DFT results

Cu1 P3 Pb1 Si1 (#8) / HSE06 hybrid DFT / density of electronic states g(E) within roughly 0.4 eV on either side of the Fermi level 0.101 states/eV per atom
Co (Cmcm), no spin / r2SCAN meta-GGA / density of electronic states g(E) within roughly 0.4 eV on either side of the Fermi level 2.397 states/eV per atom / total energy with respect to the ferromagnetically initialised solution 532.8 meV per Co atom
Ge1 Sc2 Te1 (#194) / SCAN / density of electronic states g(E) within roughly 0.4 eV on either side of the Fermi level 0.218 states/eV per atom
intermetallic Ti<sub>4</sub>CoNiAl<sub>5</sub> (#6), biaxially strained by -1% in the (010) plane / BLYP / density of electronic states g(E) within roughly 0.4 eV on either side of the Fermi level 0.626 states/eV per atom
Sc3TiN4 (P2/c), on the lattice of Sc3CrN4 / GGA-PBEsol / density of electronic states g(E) within roughly 0.4 eV on either side of the Fermi level 0.203 states/eV per atom
intermetallic BaZn<sub>2</sub> (#15) / r2SCAN meta-GGA / density of electronic states g(E) within roughly 0.4 eV on either side of the Fermi level 0.628 states/eV per atom
tantalum zirconium telluride (Ta<sub>4</sub>ZrTe<sub>10</sub>) (#160) / N12 / density of electronic states g(E) within roughly 0.4 eV on either side of the Fermi level 0.726 states/eV per atom
Au8Zn2Ga (C2/m) / SOGGA11 / density of electronic states g(E) within roughly 0.4 eV on either side of the Fermi level 0.281 states/eV per atom